First-principles data

Formula & Space group & System & Method & Remark & Formation energy [eV per atom] \\
\hline
SrYPb6 & Fm-3m & - & HSE06 hybrid DFT & - & -0.38 \\
barium tantalum niobium oxide Ba2Ta5Nb3O12 & Fmmm, No. 69 & - & TM & doubtful: it includes the strain energy of another functional's geometry & -2.54 \\
Sn3Ge2 & Cm & - & DFT (PBEsol) & - & 0.07 \\
Al4AsCu2PSe4 & C222, No. 21 & - & HSE06 hybrid DFT & doubtful: it includes the strain energy of another functional's geometry & -0.76 \\
indium gallium aluminum phosphide InGa2Al2P5 & I-4m2, No. 119 & - & r2SCAN meta-GGA & - & -0.57 \\
PdFeTe2 & P-3m1 & - & r2SCAN+rVV10 & doubtful: it includes the strain energy of another functional's geometry & -0.12 \\
intermetallic PdNiCuIn2 & P3m1, No. 156 & - & mBEEF & doubtful: it includes the strain energy of another functional's geometry & -0.21 \\
strontium indium oxide SrIn2O4 & P2_1/m, No. 11 & - & SevenNet-0 (machine-learned potential) & - & -1.96 \\
Ti3Mo2Ni & P4/mmm & - & SevenNet-0 (machine-learned potential) & - & -0.42 \\
Sn3Si3N8 & Pm & - & MACE-MPA-0 (machine-learned potential) & - & -0.38 \\
intermetallic Ba3Pd7In2 & C2/m, No. 12 & - & PET-MAD-S 1.6 (machine-learned potential) & - & -0.65 \\
AsClSe & C2/m, No. 12 & - & PBEsol+D3 & - & -0.49 \\
ZrTiVN3 & P3m1 & - & LAK & doubtful: it includes the strain energy of another functional's geometry & -1.50 \\
tantalum vanadium telluride TaV3Te8 & R-3m, No. 166 & sheet, 1 layer thick & DFT-LDA & doubtful: it includes the strain energy of another functional's geometry & -0.17 \\
V4ZnC2S & P-6m2 & - & r2SCAN meta-GGA & - & -0.67 \\
Ti3Cu & P4/mmm & - & PET-OMat-S (machine-learned potential) & - & -0.07 \\